Calculated properties

Compound, Symmetry, Theory, Shallow-donor binding energy in the hydrogenic effective-mass approximation [meV], aB* of a hydrogen-like donor [Å], Effective static dielectric constant seen by a point charge
Ni2In-type CaH2, P63/mmc, r²SCAN, 14.86, 19.8, 25.0